## HO2⁻ oxidation of the Si–H bond in SiH(NH2)2-H in water (cluster model of H-rich nitride or polysilazane), 3 further explicit waters, etchant at 1 mol/L, multistep oxidation
ωB97M-V/SMD//B3LYP-D4 results
remark: this method missed its lab check
relative Gibbs energy of intermediate 3 (adduct, 25 °C, separated reactants = 0): -18.1 kJ/mol
free energy of the product complex with respect to the isolated reactants at 25 °C: -436.6 kJ/mol